Task: estimate the r2SCAN shifted to the HSE06 gap with spin–orbit coupling result for FrRbAt2O6 (Pm, no. 6).
Answer: calculated excess of the optical onset over the energy gap 0.01 eV, photon energy at which the direct absorption coefficient reaches 10 μm⁻¹ 3.18 eV, direct absorption coefficient at 589 nm 0.97 per μm and maximum theoretical PV efficiency for a 0.5-micrometer-thick absorber (direct absorption only) 19.3 %

Q: What does r2SCAN+U shifted to the HSE06 gap give for TiVO4 (P21/c, no. 14)?
A: The calculated excess of the optical onset over the energy gap is 0.13 eV, the photon energy at which the direct absorption coefficient reaches 10 μm⁻¹ is 3.67 eV, the direct absorption coefficient at 589 nm is 0.00 per μm and the maximum theoretical PV efficiency for a 0.5-micrometer-thick absorber (direct absorption only) is 13.0 %.

Task: estimate the r2SCAN+rVV10 shifted to the HSE06 gap result for Nd3N2SeBr (Pnma, no. 62) (remark: 4f levels left out).
Answer: calculated excess of the optical onset over the energy gap 0.01 eV, photon energy at which the direct absorption coefficient reaches 10 μm⁻¹ 3.17 eV, direct absorption coefficient at 589 nm 1.4 per μm and maximum theoretical PV efficiency for a 0.5-micrometer-thick absorber (direct absorption only) 23.4 %

Q: What does r2SCAN shifted to the HSE06 gap with spin–orbit coupling give for Sr2CaTe3 (P-3m1, no. 164)?
A: The calculated excess of the optical onset over the energy gap is 0.98 eV, the photon energy at which the direct absorption coefficient reaches 10 μm⁻¹ is 3.36 eV, the direct absorption coefficient at 589 nm is 0.00 per μm and the maximum theoretical PV efficiency for a 0.5-micrometer-thick absorber (direct absorption only) is 2.3 %.

Q: What does r2SCAN+rVV10 shifted to the HSE06 gap give for GaNb4Te6Se2 (Imm2, no. 44)?
A: The calculated excess of the optical onset over the energy gap is 0.10 eV, the photon energy at which the direct absorption coefficient reaches 10 μm⁻¹ is 1.16 eV, the direct absorption coefficient at 589 nm is 24 per μm and the maximum theoretical PV efficiency for a 0.5-micrometer-thick absorber (direct absorption only) is 17.8 %.

Task: estimate the r2SCAN shifted to the HSE06 gap with spin–orbit coupling result for GeSbTe3 (R-3, no. 148).
Answer: calculated excess of the optical onset over the energy gap 0.00 eV, photon energy at which the direct absorption coefficient reaches 10 μm⁻¹ 1.25 eV, direct absorption coefficient at 589 nm 57 per μm and maximum theoretical PV efficiency for a 0.5-micrometer-thick absorber (direct absorption only) 7.6 %

Q: What does r2SCAN+rVV10 shifted to the HSE06 gap give for Rb3LuP2 (Ibam)?
A: The calculated excess of the optical onset over the energy gap is 0.87 eV, the photon energy at which the direct absorption coefficient reaches 10 μm⁻¹ is 2.71 eV, the direct absorption coefficient at 589 nm is 0.054 per μm and the maximum theoretical PV efficiency for a 0.5-micrometer-thick absorber (direct absorption only) is 9.9 %.

Task: estimate the r2SCAN shifted to the HSE06 gap result for SrAgGe2O6 (C2/c, no. 15).
Answer: calculated excess of the optical onset over the energy gap 0.05 eV, photon energy at which the direct absorption coefficient reaches 10 μm⁻¹ 2.07 eV, direct absorption coefficient at 589 nm 23 per μm and maximum theoretical PV efficiency for a 0.5-micrometer-thick absorber (direct absorption only) 18.9 %